Ta2Sn(100) surface [I4/mmm], 8.8 Å thick | DFT-r2SCAN | work function: 4.02 eV
stannite Cu2CdSnTe4, Ge-on-Te substitution, 1/16 substitution | AK13 | calculated gap between filled and empty levels: 0.000 eV
Sc3Ru2Cu [P4/mmm] | r2SCAN-L (remark: doubtful: it includes the strain energy of another functional's geometry) | formation energy: -0.52 eV/atom
Ca4GeSe5 [I4], Sn-on-Ge substitution, 1/4 substitution | MVS | calculated widest gap near the Fermi level: 1.997 eV | calculated gap between filled and empty levels: 1.997 eV
InGa2Al2P5 [Cm] | r2SCAN+SOC | hole mass (harmonic mean over directions): 0.318 m_e
Ba3SrTaNbO9 [P3m1] | r2SCAN+rVV10 | volume: 15.4 Å³/atom
ordered Ga0.75Al0.25P [C222_1], In-on-Al substitution, 1/8 substitution | r2SCAN+rVV10 | calculated widest gap near the Fermi level: 1.822 eV | calculated gap between filled and empty levels: 1.822 eV
Zr3Pt3ZnAl2 [Amm2], (010) surface, 12.2 Å film | PET-OMat-S (machine-learned potential) | surface energy: 1.86 J/m2